Simulation summary

With r2SCAN on HSE06 geometries, we obtain for a defect pair of Hf-site Sc and Hf-site Al in monoclinic HfO2 (charge -1, spin 1/2, about C1 symmetry, nucleus: Hf with 7 O at 2.07 to 2.22 Å, 3.14 Å from the atom with the most spin) (remark: this charge is never the stable one; the isotropic part lacks core polarization) an isotropic ¹⁷⁷Hf hyperfine coupling a of -8.07 MHz and an axial ¹⁷⁷Hf hyperfine coupling b (A∥ = a + 2b) of -0.34 MHz. With PBEsol on HSE06 geometries, we obtain for a defect pair of a vacant O site and Hf-site Ta in ordered Hf0.5Zr0.5O2 (No. 7) (polar orthorhombic phase, Hf and Zr in alternate (001) planes, charge 0, spin 1/2, on the O site with 2 Hf and 2 Zr at a mean 2.19 Å, about C1 symmetry, nucleus: Hf with 7 O at 2.04 to 2.25 Å, 3.51 Å from the atom with the most spin) (remark: hardly checked against measurements for such a metal; the isotropic part lacks core polarization) an isotropic ¹⁷⁷Hf hyperfine coupling a of 16.8 MHz and an axial ¹⁷⁷Hf hyperfine coupling b (A∥ = a + 2b) of 0.63 MHz. With hybrid DFT (HSE06), we obtain for a defect pair of O-site N and Si-site B in HfSiO4 (No. 141) (charge +3, spin 1/2, about C1 symmetry, nucleus: Hf with 8 O at 2.00 to 2.43 Å, 3.32 Å from the atom with the most spin) (remark: the isotropic part lacks core polarization) an isotropic ¹⁷⁷Hf hyperfine coupling a of 19.8 MHz and an axial ¹⁷⁷Hf hyperfine coupling b (A∥ = a + 2b) of 2.71 MHz. Calculations on a defect pair of Al-site Si and Al-site Hf in theta-Al2O3 (charge -1, spin 1/2, on the Al site with 4 O at a mean 1.77 Å and the Al site with 6 O at a mean 1.93 Å, about Cs symmetry, nucleus: Hf with 6 O at 2.03 to 2.35 Å, part of the defect and with the most spin) with PBEsol on HSE06 geometries (remark: hardly checked against measurements for such a metal; the orbital term is left out, and may be large; the isotropic part lacks core polarization) yield an isotropic ¹⁷⁷Hf hyperfine coupling a of 54.1 MHz and an axial ¹⁷⁷Hf hyperfine coupling b (A∥ = a + 2b) of 11.9 MHz.